{"compound": "glassy InGaZnO4", "system": "Ga atom (bonded to 4 O at 1.82 to 1.89 Å), quenched, defect-free, sample ID 7", "method": "r2SCAN", "remark": "such values missed their lab check; a learned potential made the glass; the sign means little, as η is near 1", "C_Q(⁷¹Ga) [MHz]": 9.4, "η (EFG)": 0.95}